Calculated properties

K<sub>4</sub>MgNp<sub>3</sub>O<sub>12</sub> (Im-3m, #229) by r2SCAN+U => Np spin moment magnitude (with SOC) 0.94 Bohr magnetons
EuCuSb (P6<sub>3</sub>/mmc, #194) by r²SCAN => Eu spin moment magnitude (with SOC) 6.83 Bohr magnetons, total m<sub>s</sub> (with SOC) 6.99 μB per formula unit
CuFeCm<sub>2</sub>O<sub>6</sub> (P2<sub>1</sub>/c, #14) by r2SCAN+U => Cu spin moment magnitude (with SOC) 0.89 Bohr magnetons, Fe spin moment magnitude (with SOC) 3.79 Bohr magnetons, absolute local spin moment on curium including SOC 6.19 Bohr magnetons, total m<sub>s</sub> (with SOC) 3.00 μB per formula unit
AgMn2InTe4 (I-42m) by r2SCAN+rVV10 => Mn spin moment magnitude (with SOC) 4.32 Bohr magnetons
CsBePuSe<sub>3</sub> (P2<sub>1</sub>/m, #11) by r2SCAN+rVV10 => Pu spin moment magnitude (with SOC) 4.64 Bohr magnetons, total m<sub>s</sub> (with SOC) 4.86 μB per formula unit
MoFeRhPt (I-4m2, #119) by r²SCAN => Mo spin moment magnitude (with SOC) 0.56 Bohr magnetons, Fe spin moment magnitude (with SOC) 3.06 Bohr magnetons, total m<sub>s</sub> (with SOC) 2.49 μB per formula unit
HfMnRh<sub>6</sub> (P4/mmm, #123) by r²SCAN => Mn spin moment magnitude (with SOC) 3.82 Bohr magnetons
TlCuNpTe<sub>3</sub> (Cmcm, #63) by r2SCAN+rVV10 => Np spin moment magnitude (with SOC) 3.16 Bohr magnetons
CaU<sub>2</sub>O<sub>6</sub> (Immm, #71) by r2SCAN+U => U spin moment magnitude (with SOC) 0.82 Bohr magnetons
Ac2CuAlO6 (P4/mmm) by r²SCAN => Cu spin moment magnitude (with SOC) 0.78 Bohr magnetons
K<sub>3</sub>Ra<sub>2</sub>AmO<sub>6</sub> (C2/m, #12) by r²SCAN => Am spin moment magnitude (with SOC) 3.87 Bohr magnetons, total m<sub>s</sub> (with SOC) 3.87 μB per formula unit
Rb<sub>2</sub>CdU<sub>2</sub>Te<sub>6</sub> (C2/m, #12) by r2SCAN+rVV10 => U spin moment magnitude (with SOC) 2.08 Bohr magnetons
Ag<sub>2</sub>HgCl<sub>6</sub> (P2<sub>1</sub>/c, #14) by r2SCAN+rVV10 => Ag spin moment magnitude (with SOC) 0.19 Bohr magnetons
HfZrCoCu (Amm2, #38) by r²SCAN => Co spin moment magnitude (with SOC) 1.04 Bohr magnetons
Hf2CrPt (P4/mmm) by r²SCAN => Cr spin moment magnitude (with SOC) 1.22 Bohr magnetons, total m<sub>s</sub> (with SOC) 0.76 μB per formula unit
CePt<sub>2</sub>GeSi (P4/nmm, #129) by r²SCAN => Ce spin moment magnitude (with SOC) 0.88 Bohr magnetons
Nb<sub>4</sub>VIr<sub>5</sub> (P4/mmm, #123) by r²SCAN => V spin moment magnitude (with SOC) 0.79 Bohr magnetons
RbMnI<sub>2</sub>Br (I4cm, #108) by r2SCAN+U+rVV10 => Mn spin moment magnitude (with SOC) 4.42 Bohr magnetons
Pd<sub>2</sub>MnSn (P4/mmm, #123) by r²SCAN => Mn spin moment magnitude (with SOC) 4.28 Bohr magnetons
Ce<sub>2</sub>PuS<sub>6</sub> (Immm, #71) by r²SCAN => Pu spin moment magnitude (with SOC) 3.91 Bohr magnetons
Ba<sub>2</sub>CeUO<sub>6</sub> (I4/m, #87) by r2SCAN+U => Ce spin moment magnitude (with SOC) 0.93 Bohr magnetons, U spin moment magnitude (with SOC) 0.84 Bohr magnetons
NaBi<sub>2</sub>FeO<sub>6</sub> (R3, #146) by r2SCAN+U => Fe spin moment magnitude (with SOC) 3.96 Bohr magnetons
Fr<sub>2</sub>AmO<sub>4</sub> (I4/mmm, #139) by r²SCAN => Am spin moment magnitude (with SOC) 2.70 Bohr magnetons
Cr<sub>2</sub>PaNpO<sub>8</sub> (C2, #5) by r2SCAN+U => Np spin moment magnitude (with SOC) 2.42 Bohr magnetons, total m<sub>s</sub> (with SOC) 7.86 μB per formula unit
HfCuAg (P4/nmm) by r²SCAN => Hf spin moment magnitude (with SOC) 0.16 Bohr magnetons, total m<sub>s</sub> (with SOC) 0.38 μB per formula unit
KAgPuBr<sub>5</sub> (C2/c, #15) by r2SCAN+rVV10 => Pu spin moment magnitude (with SOC) 4.64 Bohr magnetons, total m<sub>s</sub> (with SOC) 4.86 μB per formula unit
RbAu<sub>2</sub>F<sub>8</sub> (P-1, #2) by r²SCAN => Au spin moment magnitude (with SOC) 0.16 Bohr magnetons, total m<sub>s</sub> (with SOC) 0.84 μB per formula unit
CrPa<sub>4</sub>O<sub>10</sub> (P-1, #2) by r²SCAN => Cr spin moment magnitude (with SOC) 3.25 Bohr magnetons, Pa spin moment magnitude (with SOC) 0.23 Bohr magnetons, total m<sub>s</sub> (with SOC) 2.68 μB per formula unit
USe2Br2 (C2/m, No. 12) by r2SCAN+rVV10 => U spin moment magnitude (with SOC) 1.88 Bohr magnetons
Sr2CeI6 (strontium cerium iodide) (C2/m, No. 12) by r2SCAN+rVV10 => Ce spin moment magnitude (with SOC) 1.55 Bohr magnetons, total m<sub>s</sub> (with SOC) 1.99 μB per formula unit
CeGdO<sub>2</sub>Te (I4mm, #107) by r²SCAN => Ce spin moment magnitude (with SOC) 0.89 Bohr magnetons, Gd spin moment magnitude (with SOC) 6.83 Bohr magnetons
RaTcF6 (radium technetium fluoride) (R-3m, No. 166) by r²SCAN => Tc spin moment magnitude (with SOC) 1.71 Bohr magnetons